Simulation summary

## Au2MgSrSi2 (P-3m1)
DFT (PBEsol) results
bulk modulus: 81 GPa